Simulation summary

gaseous BMe(NH2)⁻, singlet, anion of: amido(methyl)boron
functional: ωB97X-D3(BJ)
remark: more diffuse functions might bind the anion more
B-C internuclear distance: 1.611 Å
B-N internuclear distance: 1.424 Å
carbon–boron–nitrogen angle: 111 °

gaseous BMeCl⁺, singlet, cation of: chloro(methyl)boron
functional: ωB97X-D3(BJ)
B-C internuclear distance: 1.486 Å
B-Cl internuclear distance: 1.610 Å
carbon–boron–chlorine angle: 180 °

TS of the ligand exchange Rh(CH2CHCH2)3(g) + BH3(g) → RhH(CH2CHCH2)2(g) + BH2CH2CHCH2(g), S = 0 pathway, step 2 of 2
functional: ωB97X-D3(BJ)
B-C bond distance (bond that forms during the reaction): 1.56 Å
bond order (Mayer) of the B–C bond formed on going from reactants to products: 1.09

gaseous BMe2(OMe), name: methoxydimethylborane
functional: ωB97X-D3(BJ)
distance from the boron centre to a ligand carbon atom: 1.576 Å
B-O internuclear distance: 1.367 Å
∠C–B–C: 122 °
C-B-O bond angle (min.): 117 °
maximum C–B–O valence angle: 121 °

the transition state of the gas-phase ligand exchange B(CH3)3 + Zn(C2H5)2 → B(CH2CH3)(CH3)2 + Zn(C2H5)(CH3), singlet path, step 2 of 2
functional: ωB97X-D3(BJ)
B-C internuclear distance for the bond broken in going from reactants to products: 2.16 Å
Mayer bond order (MBO) of the B–C bond cleaved during the reaction: 0.36
Zn-C internuclear distance for the bond broken in going from reactants to products: 2.51 Å
Mayer bond order (MBO) of the Zn–C bond cleaved during the reaction: 0.09
B-C bond distance (bond that forms during the reaction): 1.63 Å
bond order (Mayer) of the B–C bond formed on going from reactants to products: 1.03

gaseous BMeBr2⁺, doublet, cation of: dibromo(methyl)borane
functional: ωB97X-D3(BJ)
B-C internuclear distance: 1.518 Å
distance from the boron centre to a ligand bromine atom: 1.925 Å
∠Br–B–Br: 94 °
bromine–boron–carbon angle: 133 °

gaseous [BEtCl2]2
functional: PBE0-D3(BJ)
B-L bond length (L bound through C): 1.553 Å
B-L bond length (L bound through Cl): 1.756 Å
IAO charge on the central B: 0.23 e
Bader charge of the central B atom: 2.02 e
internuclear distance between the central atoms: 3.836 Å

gaseous B(CH2tBu)Cl2
functional: PBE0-D3(BJ)
B-L bond length (L bound through C): 1.558 Å
B-L bond length (L bound through Cl): 1.753 Å
IAO charge on the central B: 0.23 e
Bader charge of the central B atom: 2.02 e

gaseous B(vinyl)Cl2, name: dichloro(vinyl)borane
functional: ωB97X-D3(BJ)
distance from the boron centre to a ligand carbon atom: 1.543 Å
distance from the boron centre to a ligand chlorine atom: 1.752 Å
C-B-Cl bond angle (min.): 120 °
maximum C–B–Cl valence angle: 122 °
∠Cl–B–Cl: 118 °

gaseous BMe3, name: trimethylborane
functional: ωB97X-D3(BJ)
distance from the boron centre to a ligand carbon atom: 1.577 Å
∠C–B–C: 120 °

the transition state of the gas-phase ligand exchange Pt(CH3)3Cp + BH3 → PtH(CH3)2Cp + BH2CH3, singlet path
functional: ωB97X-D3(BJ)
forming B–C bond length: 2.20 Å
MBO(B···C) for the bond being formed: 0.28

reactant complex of the gas-phase ligand exchange Si(CH3)3(N(CH3)2) + BH3 → SiH(CH3)2(N(CH3)2) + BH2CH3, singlet state
functional: ωB97X-D3(BJ)
B-C bond distance (bond that forms during the reaction): 3.25 Å
bond order (Mayer) of the B–C bond formed on going from reactants to products: 0.00